{"formula": "MnTaO3F", "sg": "P-1", "xc": "r²SCAN+U", "Bader partial charge averaged over Mn sites [e]": 1.61, "Bader partial charge averaged over Ta sites [e]": 2.98, "Bader partial charge averaged over O sites [e]": -1.26, "Bader partial charge averaged over F sites [e]": -0.81}
{"formula": "Rb2LaPrO4", "sg": "P2/m", "xc": "r²SCAN", "V/N [Å3/atom]": 20}